Task: estimate the HSE06 hybrid DFT result for Rh2In5 in C2/m.
Answer: calculated Eg 0.00 eV

Task: estimate the r2SCAN meta-GGA result for an arsenic-on-silicon substitution (AsSi) in gamma-Ni2O4Si (1-in-8 replacement).
Answer: lattice constant a 8.081 angstrom, mean dopant–neighbour distance over the 4 closest atoms 1.834 angstrom and ΔV_atom/V_atom 1.486 %

Task: estimate the PET-OMAD-S (machine-learned potential) result for a neutral P vacancy (site 2 of 3) in Ga3Al3P5As in P2 (24-atom cell, from the pure elements).
Answer: defect formation enthalpy ΔHf 3.30 eV

Q: What does r2SCAN meta-GGA give for tetragonal Co2PdTi2(100) in P4/mbm, #127 (slab thickness = 13.5 Å)?
A: The WF is 3.97 eV.

Task: estimate the WC result for trigonal CoMoRu5 in P3m1, #156.
Answer: DOS near EF (about ±0.4 eV) 0.974 states/eV per atom, degree of spin polarisation around EF -1.62 % and maximum site-projected spin moment 1.136 μ_B

Q: What does rVV10 give for a two-dimensional structure of monoclinic ordered Hf0.5Ti0.5Se1.25Te0.75 in Pm, #6 (2-layer)?
A: The WF is 5.14 eV.

Q: What does r2SCAN meta-GGA give for hexagonal AgErSi in P-62m, #189?
A: The total magnetic moment per atom is 1.00 μB/atom.

Task: estimate the HSE06 hybrid DFT result for monoclinic Hg2Mg3SSe5Zn in Cm, #8.
Answer: mean Zn–neighbor distance (4 nearest neighbors) 2.492 angstrom and mean Mg–neighbor distance (4 nearest neighbors) 2.561 angstrom

Task: estimate the HSE06 hybrid DFT result for a niobium-on-scandium substitution (NbSc) in hexagonal CoIr2Sc3Sn3 in P-62m, #189 (1-in-9 replacement).
Answer: degree of spin polarisation around EF 46.18 %

Task: estimate the TM result for Fe substituting for V in α-V2O5 in Pmmn (1 in 8).
Answer: calculated width of the largest electronic gap close to EF 0.908 eV and calculated energy gap between occupied and unoccupied states 0.908 eV
As measured, undoped V2O5 (Pmmn) has a band gap of 2.3 eV.

Task: estimate the r²SCAN+rVV10 result for a neutral gold vacancy (VAu) (site 3 of 4) in tetragonal Al8Au4CaSi in P4mm, #99 (28-atom host supercell, chemical potentials taken from the elemental phases).
Answer: defect formation enthalpy ΔHf 3.14 eV

Q: What does HSE06 hybrid DFT give for an arsenic-on-aluminum substitution (AsAl) (13-fold site) in cubic Al16Ir7Ti6 in Fm-3m, #225 (1-in-16 replacement)?
A: The substitution energy E_sub is 1.09 eV.

Q: What does HSE06 hybrid DFT give for orthorhombic GeRh2(100) in Pnma, #62 (slab thickness = 5.4 Å)?
A: The calculated Eg is 0.00 eV.

Q: What does r2SCAN meta-GGA give for orthorhombic AgCaGa3 in Fmm2, #42 (remark: doubtful: the k-mesh, or the interpolation on it, may be too coarse)?
A: The lattice constant a is 5.828 angstrom, the cell length b is 5.830 angstrom and the lattice constant c is 11.70 angstrom.

Q: What does r2SCAN meta-GGA give for a neutral selenium vacancy (VSe) (next to 2 Cd and 2 Zn) in orthorhombic ordered Cd0.75Zn0.25Se0.5Te0.5 in Amm2, #38 (32 atoms/cell)?
A: The mean outward relaxation of the nearest neighbours around the defect is 0.021 angstrom and the largest displacement of a host atom is 0.780 angstrom.

Q: What does r²SCAN+D3(BJ) give for a sheet of Ta2Se in P4/nmm (1 layer)?
A: The formation enthalpy is -0.44 eV/atom.